Calculated properties

1. the gas-phase dissociative ionization e⁻ + FeF(CO)2 → FeF(CO) + CO⁺ + 2 e⁻: CCSD(T)//ωB97X-D3(BJ) (remark: not checked against measurements; a ground state's spin is unsure; spin-contaminated) thermochemical threshold energy at 0 K 14.71 eV
2. the gas-phase dissociative ionization e⁻ + Si(O)HMe → Si(O)H⁺ (rearranged) + CH3 + 2 e⁻: CCSD(T)//ωB97X-D3(BJ) (remark: not checked against measurements) thermochemical threshold energy at 0 K 9.85 eV
3. gas-phase dissociative ionization e⁻ + B(OEt)3 → B(OEt)2 + OEt⁺ (rearranged) + 2 e⁻: ωB97M-V//ωB97X-D3(BJ) (remark: not checked against measurements) thermochemical threshold energy at 0 K 12.08 eV
4. gas-phase dissociative ionization e⁻ + SnMe3(tBu) → SnMe3⁺ + tBu + 2 e⁻: r2SCAN-D4//ωB97X-D3(BJ) (remark: not checked against measurements) thermochemical threshold energy at 0 K 8.62 eV